DFT results

formula, space group, functional, average of the 3 shortest interatomic distances from the Sn site [Å]
Sn2PN3, P21, DFT (r2SCAN), 2.253
Sn4PbSiN2, P2/m, DFT-PBEsol, 2.412